Simulation summary

substitutional Cl at the O site in an amorphous ZrO₂ stack between TiN(001) electrodes with 5.2 extra O/nm², 2.1 Å from the electrode's outer plane at interface 1, at a site bonded to 1 Ti + 2 Zr, 8.6×10¹³ per cm²
functional: r2SCAN
remark: one site in one model
number of Bader electrons that the electrode gains from the defect: 0.28
length of the Cl atom's shortest bond, to Ti: 2.350 Å
Bader charge of the Cl atom: -0.68 e

Ti-for-Hf substitution in a monoclinic HfO₂(010) stack with Mo(110) electrodes on both sides, 2.6 Å from the electrode's outer plane at interface 1, at a site bonded to 1 Mo + 5 O, 9.4×10¹³ per cm²
functional: HSE06
remark: one site in one model
number of Bader electrons that the electrode gains from the defect: -0.18
Bader charge of the Ti atom: 2.05 e